{"formula": "Zr₂GaSb₃", "sg": "No. 115", "xc": "HSE06", "density of states within about 0.2 eV of the Fermi level [states/eV per atom]": 0.290}
{"formula": "CuGe₂P₃", "sg": "No. 44", "case": "on the lattice of CuSi2P3", "xc": "r2SCAN", "density of states within about 0.2 eV of the Fermi level [states/eV per atom]": 0.045}
{"formula": "Ge4C", "sg": "C2/m", "xc": "rev-vdW-DF2", "density of states within about 0.2 eV of the Fermi level [states/eV per atom]": 0.069}
{"formula": "TaPd₂", "sg": "No. 63", "case": "+1.6% biaxial strain in the (001) plane, other dimensions held", "xc": "WC", "density of states within about 0.2 eV of the Fermi level [states/eV per atom]": 0.631}
{"formula": "ordered Zr₀.₅Ti₀.₅Zn₂", "sg": "No. 47", "xc": "r2SCAN+D3(BJ)", "density of states within about 0.2 eV of the Fermi level [states/eV per atom]": 0.761}
{"formula": "In₂BNP₂", "sg": "No. 8", "xc": "LDA", "density of states within about 0.2 eV of the Fermi level [states/eV per atom]": 0.062}
{"formula": "Zn₂Ga", "sg": "No. 164", "xc": "LDA", "remark": "doubtful: the k-mesh, or the interpolation on it, may be too coarse", "density of states within about 0.2 eV of the Fermi level [states/eV per atom]": 0.250}
{"formula": "MoRh₂", "sg": "No. 63", "xc": "LDA", "density of states within about 0.2 eV of the Fermi level [states/eV per atom]": 0.715}